Calculated properties

crystal; space group; system; functional; remark; rigid ΔW_sep per Hf atom (doped minus pure crystal) [eV]; rigid-block cohesive strength estimated at the separation of maximum traction in r2SCAN [GPa]; relative change in cohesive strength vs. the pure crystal (estimated at the r2SCAN peak-stress separation) [%]
cubic TiN (titanium mononitride); Fm-3m; (100) cleavage with Hf replacing Ti atoms at the fracture plane, 1 Hf per 4 primitive 2D cells (2.79 nm⁻²), neutral cell, cleavage plane between layers 2.12 Å apart, both faces expose Ti and N; RPBE on rescaled r2SCAN geometries; not checked against measurements; -0.40; 25.1; -6.6